Calculations on Au on Al's site at the intrinsic stacking fault on (111) in Al (Fm-3m) (relative to its site in the bulk) with RPBE on rescaled r²SCAN geometries (VASP) (remark: not checked against measurements) yield an E_seg (hexagonal stacking, 1.2 Å from the fault midplane) of 0.010 eV, a site energy at 3.5 Å from the fault center (cubic stacking) of 0.053 eV and a site energy at 5.8 Å from the fault center (cubic stacking) of -0.039 eV.
With PBEsol ΔSCF on HSE06 geometries, we obtain for a Si atom (bonded to 3 Si at 2.34 to 2.38 Å; 2.3 Å from the defect's centre; 2.5 Å into the Si0.75Ge0.25 from the interface) at a Si vacancy (charge -1; spin moment 1 μB; 4.5 Å into the Si0.75Ge0.25 from the interface) in a stack of SiO2 on Si0.75Ge0.25(110) strained to Si (remark: atoms' shifts narrowly missed their lab check; one small model of the interface; the frozen core made Si's shifts 12% too large in test molecules) a contribution of initial-state effects to the silicon 2p XPS shift compared with the same atom without the defect of -0.96 eV and a final-state component of the Si 2p CLS vs. the same atom in the defect-free cell of -0.21 eV.
With HSE06 hybrid DFT, we obtain for Sc-doped wurtzite GaN with Sc on 50% of cation sites, confined to alternate (0001) planes (stress-free, Ga24Sc24N48 cell) (remark: the same calculation in r2SCAN+rVV10 missed its lab check) a high-frequency relative permittivity ε_∞ perpendicular to c of 5.65 and an optical dielectric constant along the c-axis of 5.48.
Calculations on H2 adsorbed on amorphous HfO2 with 6.7 OH nm⁻² after the reaction O-H* + MoO2Cl2 → O-MoO2Cl* + HCl (1.19 nm² cell) with r²SCAN+rVV10 (remark: one patch of a glass that a learned potential made) yield a closest H···Hf contact, H of the molecule to Hf of the surface of 3.17 angstrom and a sum of the Bader net atomic charges over the adsorbed molecule of 0.00 e.
With CCSD(T)//ωB97X-D3(BJ), we obtain for the gas-phase dissociative electron attachment e⁻ + AsH2Me → AsH2⁻ + CH3 (remark: not checked against measurements) an E_th (thermochemical, 0 K) of 1.40 eV.
Calculations on a MoS2–WS2 bilayer stacked AbA–BaB with the upper WS2 layer rotated in plane by 180° (sites lettered from the bottom, anions in capitals, strained to a common lattice, doped by two symmetric gates, carriers at 300 K, atoms held fixed, steps are vacuum above minus below, each extrapolated to the plane midway between the outermost atoms) with rev-vdW-DF2 (remark: the same calculation in r2SCAN+rVV10 missed its lab check) yield an electrostatic potential step at n_e = 3×10¹³ cm⁻² of 161.4 mV.
Calculations on ZrO2:Al (monoclinic P21/c, Al = 6.25% of cations, compensating V_O = 1.56% of O sites, adjacent cation planes ⊥ polar-phase b filled sequentially with Al) (stress-free, Zr30Al2O63 cell) with r²SCAN+rVV10 (remark: not checked against measurements) yield a smallest pseudocubic lattice constant of 5.124 angstrom, an intermediate pseudo-cubic cell parameter of 5.178 angstrom and a longest pseudocubic lattice parameter of 5.324 angstrom.
With scalar-relativistic r²SCAN, we obtain for a free pair of neutral argon and arsenic atoms (lowest electronic state found, classical scattering by the repulsive part of the potential, As striking Ar at rest, by laboratory energy) (remark: not checked against measurements) a −(1/N)(dE/dx)_n at E = 288 eV of 503 eV Å², a −(1/N)(dE/dx)_n at E = 863 eV of 869 eV Å², a −(1/N)(dE/dx)_n at E = 2875 eV of 1410 eV Å² and a −(1/N)(dE/dx)_n at E = 8626 eV of 2060 eV Å².
With r²SCAN+rVV10, we obtain for the reaction [C5H14NSi]* + InMe3 → Me* + [C5H14NSi]InMe2* (InMe3 = trimethylindium) at a full inhibitor layer of (dimethylamino)trimethylsilane (bound by SiMe3(NMe2) → SiC5H14N* + ½ H2; 2.0 per nm²) on pristine Mo(110) (1.54 nm² cell) (remark: not checked against measurements; from a constrained structure, not a true saddle) an apparent barrier (transition state vs. separated reactants) of 0.25 eV and an E_TS − E_IS, with the adsorbed state as initial state (IS) of 0.76 eV.
With LAK + Landauer transport, we obtain for the Si-decorated Σ3(112)/[1-10] STGB in fcc-Cu (substituting for Cu, 6.39 solute atoms per nm²) (remark: the same calculation in r2SCAN missed its lab check on pure metals' clean boundaries; may not be converged) a solute-induced increase in specific grain boundary resistance of 0.341 fΩ m², a RA of 0.450 fΩ m², an average reflection probability R of 33.6 % and a Landauer conductance per unit area of 0.7468 ×10¹⁵ S/m².
Calculations on a C atom (in C3H9Si; bonded to 3 H and Si; one of 3 alike) of the adsorbed product of the step O-H* + SiMe3(NMe2) → O-SiMe3* + HNMe2 on hydroxylated α-quartz SiO2(0001) (9.7 geminal OH/nm²) (coverage 0.70 per nm²) with r²SCAN+rVV10 (remark: the product may have lower forms) yield a carbon–hydrogen bond length of 1.09 angstrom, a carbon–silicon bond length of 1.86 angstrom and a height z (z = 0 at the top heavy atom of the adsorbate-free surface) of 2.2 angstrom.
With LAK on r²SCAN geometries, we obtain for a Zn atom (bonded to 4 O; 2.45 Å from the defect) at an O vacancy holding one H (charge -1; as H on metal; the missing O was bonded to 1 In and 3 Zn; nearest metals Zn at 1.5 Å, Zn at 1.7 Å, Zn at 1.8 Å, Zn at 2.6 Å and Zn at 2.9 Å) in a-InZnO (In:Zn = 1:3) (remark: such values missed their lab check; a learned potential made the glass; metals trap two of the electrons, and in HSE06 such forms are almost never as stable as charge +1) a C_Q(⁶⁷Zn) of 10.6 MHz.
With rev-vdW-DF2, we obtain for the reaction 8 Mo(s) + Zn(C2H5)2(g) → 4 Mo2C(s) + Zn(s) + 5 H2(g) (remark: this method missed its lab check, putting depositions too far uphill) an electronic energy of reaction of -1.86 eV, a reaction free energy at 200 °C with each gas at 1 bar of -4.88 eV, a reaction free energy at 300 °C with each gas at 1 bar of -5.28 eV and a reaction free energy at 400 °C with each gas at 1 bar of -5.71 eV.
With r²SCAN on r²SCAN+rVV10 geometries, we obtain for the adsorbed product of the step N-H* + BCl3 → N-BCl2* + HCl on β-Si3N4(0001) with 6.0 NH2 and 6.0 NH per nm² (coverage 0.67 per nm²) (remark: the product may have lower forms) a change in the vacuum energy level from the adsorbate-free to the adsorbate-covered surface of 0.67 eV.
With r2SCAN meta-GGA, we obtain for an In atom (bonded to 5 O; to 6 O without the defect; 2.51 Å from the defect) at an O vacancy (charge +2; the missing O was bonded to 3 In and 1 Ga; nearest metals Ga at 2.1 Å, In at 2.5 Å, In at 2.5 Å, In at 2.6 Å and Zn at 2.8 Å) in amorphous In-Ga-Zn oxide (In:Ga:Zn = 4:1:1) (remark: such values missed their lab check, which had only other elements; a learned potential made the glass) a ¹¹⁵In nuclear quadrupole coupling constant (C_Q) of 185 MHz and a quadrupolar asymmetry parameter η_Q of 0.40.
With PBEsol + Boltzmann transport, we obtain for MoPt (Pmma) (remark: the same calculation in r2SCAN missed its lab check) a ρ_ph along the a axis at 295 K of 17.8 uOhm cm, a ρ_b(295 K), phonon-limited of 16.1 uOhm cm, a phonon-limited electrical resistivity along c at 295 K of 35.8 uOhm cm and an orientationally averaged phonon-limited resistivity at 295 K of 20.5 uOhm cm.
Calculations on the reaction MoCl5 → MoCl4* + Cl* at a full inhibitor layer of butylphosphonic acid (bound by BuPO3H2 → PC4H10O3* + ½ H2; 5.4 per nm²) on pristine W(110) (1.48 nm² cell) with rev-vdW-DF2//r²SCAN+rVV10 (remark: not checked against measurements; a product has no bond to the surface, and might desorb; other bonds change too) yield a ΔE_rxn (separated reactants → adsorbed products) of -1.08 eV.
With r²SCAN + dilute-defect thermodynamics, we obtain for orthorhombic zirconium disilicide (ZrSi2) (Cmcm, No. 63) (0.2 at.% excess Si) (remark: this method missed its lab check on diffusion in compounds; a lower path may exist) an effective activation energy for diffusion along b via the Si antisite-vacancy pair at 300 °C (formation + migration) of 4.95 eV, an effective activation energy for diffusion along b via the Zr antisite-vacancy pair at 300 °C (formation + migration) of 9.11 eV and a Q_eff for Zr interstitial-mediated diffusion, ∥ b, 300 °C (E_f + E_m) of 11.68 eV.
Calculations on OH/CoSi2(111) (Si termination, SiCl precoverage 5.4 nm⁻²) (1.12 nm² cell) with rev-vdW-DF2 yield a sum of net atomic Bader charges over the adsorbate of -0.81 e, a work-function difference between the surface with and without the adsorbate of 0.01 eV and a highest adsorbate normal-mode frequency (harmonic approximation) of 3666 cm-1.
With r²SCAN+rVV10, we obtain for the reaction Si-C + HBr → Si-Br + H-C of one molecule with one Si-C bond in a-SiCN:H with 39 at.% H (modeled as Si36N22C28H54) (at one 1.91 Å bond picked as typical, with the attacked Si bonded to 1 N and 3 C, and the leaving C to 4 Si at angles of 99°, 102° and 108° to the bond, in the product) (remark: the glass is a bond-switching model; the molecule splits at another bond first) a net atomic charge on the attacked Si (Bader) of 2.75 e, an atoms-in-molecules (AIM) net charge of the leaving carbon of -2.09 e, a Bader charge on the Br atom of the molecule of -0.68 e and a Bader charge q(H) of the transferred atom of 0.00 e.
With ωB97X-D3(BJ), we obtain for gaseous InMe3(NHMe2)⁺ (doublet, cation of: (dimethylamine)trimethylindium) a ∠(C–In–N)_max of 102 deg.
With ωB97M-V//r²SCAN+rVV10, we obtain for the reaction Si3H8(g) + H* → SiH3* + Si2H6(g) (exchange with a surface group; the molecule's Si atom gives one of its own H atoms to the leaving group, and takes the surface's) at a surface Si atom on H-covered Si0.5Ge0.5(001)-2×1, strained to the lattice of Si (−2.0%) (2.36 nm² cell) (remark: not checked against measurements; a higher saddle may lie on the way; one random arrangement of the alloy) a surface reaction barrier from the adsorbed reactant, E_act of 2.03 eV, an apparent activation energy (TS relative to the separated reactants) of 1.42 eV, a reverse barrier height with respect to the products in their adsorbed state of 1.97 eV and an overall activation energy, largest rise from any state to a later one, with desorption included of 2.03 eV.
Calculations on an ordered monolayer of the phosphonic acid C10H6F17O3P (R-PO(OH)2 → RPO3H* + H*, R = 1H,1H,2H,2H-perfluorodecyl, H* on a surface anion) on bare anatase TiO2(101) (2.58 molecules per nm², 1 per cell) with rev-vdW-DF2 (remark: this kind of calculation missed its lab check; such tilts were far too large) yield a tilt angle of the tails relative to the surface normal of 49 deg.
Calculations on the reaction SiMe3(NMe2) → SiC5H15N(H)* (in which the surface's O-H bond parts, with what it took from the surface in brackets; SiMe3(NMe2) = (dimethylamino)trimethylsilane) on hydroxylated rutile SnO2(110), with 4.7 terminal OH and 4.7 bridging OH per nm² (1.29 nm² cell, gas at 10 Pa) with transition-state theory on rev-vdW-DF2//r²SCAN+rVV10 (remark: this method missed its lab check on sticking probabilities; a lower, reacted state exists; no saddle was found; sensitive to the slab's thickness; the product can fall back, so it assumes a further step that takes 1 s; with estimated vibrations) yield a log10 of the net turnover frequency in s⁻¹ at 150 °C, neglecting competing reactions of -6.7, a log10 of the net turnover frequency in s⁻¹ at 250 °C, neglecting competing reactions of -8.4, a log10 of the net turnover frequency in s⁻¹ at 350 °C, neglecting competing reactions of -9.5 and a log10 of the net turnover frequency in s⁻¹ at 450 °C, neglecting competing reactions of -10.3.